First-principles data

BaNi₂PAs (P4mm), spins alternating (110) planes by GGA-PBE -> V/N 19.4 A^3/atom